Calculated properties

Calculations on monoclinic Ga<sub>3</sub>AlSb<sub>3</sub>As (Pm) with HISS yield a theoretical band gap of 0.6 eV. Calculations on orthorhombic CsRbSbF<sub>5</sub> (Amm2) with r2SCAN yield a cell volume per atom of 20 Å³ per atom. With AM05, we obtain for tetragonal PtCu<sub>2</sub>Al (I-4m2) (on the lattice of PtNi2Al) a mean density of states in a window of roughly ±0.2 eV centred on E<sub>F</sub> of 0.338 states/eV per atom and an average band velocity magnitude at E<sub>F</sub> of 7.959 10⁵ m/s. With MACE-MPA-0+D3(BJ) (machine-learned potential), we obtain for monoclinic Ba<sub>2</sub>BiNbO<sub>6</sub> (C2/m) (remark: without LO-TO splitting) an ω<sub>max</sub>(Γ) of 721 1/cm.